First-principles data

- MnRhTe (space group F-43m): DFT-HSE06 computed energy gap 0.00 eV